1. H-transfer step from adsorbed CH2N to the Mo(111) surface, CH2N* → HCN* + H*: harmonic transition-state theory on rev-vdW-DF2 (remark: this method missed its lab check on barriers) base-10 logarithm of the forward reaction rate constant in s⁻¹ at 200 °C 9.5, base-10 logarithm of the forward reaction rate constant in s⁻¹ at 300 °C 10.1, base-10 logarithm of the forward reaction rate constant in s⁻¹ at 400 °C 10.6, log10 of the reverse rate constant in s⁻¹ at 300 °C, per site at unit coverages 4.5